AsNbSe2Te2 [P-6m2, hexagonal]
functional: PBEsol
density of states within about 0.2 eV of the Fermi energy: 0.700 states/eV per atom

PbSi3C2Ge2 [Cmm2], at 5 GPa
functional: GFN1-xTB (tight binding)
density of states within about 0.2 eV of the Fermi energy: 0.261 states/eV per atom

rock-salt TiC [Fm-3m, cubic]
functional: PBE
density of states within about 0.2 eV of the Fermi energy: 0.150 states/eV per atom

MoB2 [P63/mmc, hexagonal], (11-20) plane strained biaxially by +4.5%
functional: PBE
density of states within about 0.2 eV of the Fermi energy: 0.253 states/eV per atom
energy difference ΔE with respect to the unstrained lattice: 77.28 meV atom⁻¹
average in-plane normal stress (+ tensile, − compressive): 27.04 GPa

Re2CoGa [Fm-3m], on the lattice of Fe2CoGa
functional: PBEsol
density of states within about 0.2 eV of the Fermi energy: 1.250 states/eV per atom
mean Fermi speed: 2.612 10⁵ m/s
spin polarisation in the vicinity of the Fermi level: -37.55 %
maximum atom-resolved spin moment: 0.672 μ_B

RhAl [P-6m2, hexagonal]
functional: r2SCAN
density of states within about 0.2 eV of the Fermi energy: 0.663 states/eV per atom
mean Fermi speed: 5.354 10⁵ m/s

Ti2NbVSi4 [Pmmm]
functional: PBE
density of states within about 0.2 eV of the Fermi energy: 0.592 states/eV per atom

NiMn [R-3m, rhombohedral]
functional: vdW-DF2
remark: doubtful: it relaxed to a cell whose proportions differ from the given one's by over 8%
density of states within about 0.2 eV of the Fermi energy: 0.900 states/eV per atom
mean Fermi speed: 3.539 10⁵ m/s
spin polarisation in the vicinity of the Fermi level: -48.39 %
maximum atom-resolved spin moment: 3.505 μ_B

SbGaNP [Pm, monoclinic], +0.75% axial strain in the [001] direction
functional: r²SCAN+D4
density of states within about 0.2 eV of the Fermi energy: 0.094 states/eV per atom

SrAg2Hg [Cmcm]
functional: LDA
density of states within about 0.2 eV of the Fermi energy: 0.400 states/eV per atom

GaAlNSb [R3m, rhombohedral]
functional: rVV10
density of states within about 0.2 eV of the Fermi energy: 0.254 states/eV per atom

RbLaAl2Ge2 [Pmm2, orthorhombic], lattice fixed to that of CsLaAl2Ge2
functional: PBEsol
density of states within about 0.2 eV of the Fermi energy: 0.489 states/eV per atom

ordered Sn0.625Ge0.375 [P-43m, cubic], (001) plane strained biaxially by -1.2%
functional: LAK
density of states within about 0.2 eV of the Fermi energy: 0.010 states/eV per atom

Sc2YAlAs4 [Pmmm], at 5 GPa
functional: LDA
density of states within about 0.2 eV of the Fermi energy: 0.130 states/eV per atom

L12 ScAl3, (001) plane strained biaxially by +0.75%
functional: LDA
density of states within about 0.2 eV of the Fermi energy: 0.339 states/eV per atom
mean Fermi speed: 6.946 10⁵ m/s

Co2HfSi2 [I4/mmm, tetragonal], +2.4% axial strain in the [001] direction
functional: LDA
density of states within about 0.2 eV of the Fermi energy: 0.454 states/eV per atom
energy difference ΔE with respect to the unstrained lattice: 5.890 meV atom⁻¹
tension-positive uniaxial stress: 6.593 GPa

SbAl2PAs2 [I-4m2, tetragonal], at a pressure of 2 GPa
functional: PBEsol
density of states within about 0.2 eV of the Fermi energy: 0.360 states/eV per atom

Ce2AsN2 [I4/mmm], at 2 GPa
functional: PBEsol+SOC
remark: doubtful
density of states within about 0.2 eV of the Fermi energy: 0.491 states/eV per atom

TiNb4N5 [Immm, orthorhombic]
functional: PBE+SOC
density of states within about 0.2 eV of the Fermi energy: 0.363 states/eV per atom

SrCaCd4Sb4 [C2/m, monoclinic]
functional: optB88-vdW
density of states within about 0.2 eV of the Fermi energy: 0.029 states/eV per atom

TaSiC2 [P63mc, hexagonal]
functional: LDA
density of states within about 0.2 eV of the Fermi energy: 0.366 states/eV per atom

FePt2Ni5 [P4/mmm, tetragonal], (001) plane strained biaxially by +1.5%
functional: r2SCAN
density of states within about 0.2 eV of the Fermi energy: 0.920 states/eV per atom
spin polarisation in the vicinity of the Fermi level: -67.20 %
maximum atom-resolved spin moment: 3.246 μ_B

PtPdBr8 [Imm2, orthorhombic]
functional: SCAN
density of states within about 0.2 eV of the Fermi energy: 0.769 states/eV per atom

Pb2ZrNbO6 [Fm-3m, cubic]
functional: PBEsol
density of states within about 0.2 eV of the Fermi energy: 0.375 states/eV per atom

Nb4ZrCN4 [R3m], at 7.5 GPa
functional: r2SCAN
density of states within about 0.2 eV of the Fermi energy: 0.426 states/eV per atom

TeMoO6 [P4/mmm, tetragonal]
functional: PBE
remark: doubtful
density of states within about 0.2 eV of the Fermi energy: 0.138 states/eV per atom

GaP [P-6m2, hexagonal]
functional: PBE
density of states within about 0.2 eV of the Fermi energy: 0.396 states/eV per atom
mean Fermi speed: 10.33 10⁵ m/s
total energy per atom referenced to the zinc-blende (B3) structure: 535.4 meV atom⁻¹

YPb3 [Pm-3m]
functional: PBE
remark: doubtful
density of states within about 0.2 eV of the Fermi energy: 0.536 states/eV per atom
mean Fermi speed: 6.085 10⁵ m/s

S [Pbam, orthorhombic]
functional: WC
density of states within about 0.2 eV of the Fermi energy: 0.484 states/eV per atom
mean Fermi speed: 7.525 10⁵ m/s

TaNb2 [Fmmm, orthorhombic], (001) plane strained biaxially by -0.8%
functional: LDA
density of states within about 0.2 eV of the Fermi energy: 1.469 states/eV per atom
mean Fermi speed: 4.654 10⁵ m/s

ordered Sn0.3Ge0.3Si0.4 [Imm2, orthorhombic], +0.75% axial strain in the [010] direction
functional: PBE
remark: doubtful
density of states within about 0.2 eV of the Fermi energy: 0.098 states/eV per atom

YSe [Fm-3m], on the lattice of YS
functional: WC
density of states within about 0.2 eV of the Fermi energy: 0.416 states/eV per atom
mean Fermi speed: 9.737 10⁵ m/s